Au2PtIn in I4/mmm
functional: PET-MAD-S 1.6 (machine-learned potential)
lowest optical phonon frequency at Γ (imaginary shown as negative): 50.61 cm-1

tetragonal W2Ge3 in I4/mmm
functional: PET-OMat-S (machine-learned potential)
lowest optical phonon frequency at Γ (imaginary shown as negative): 76.77 cm-1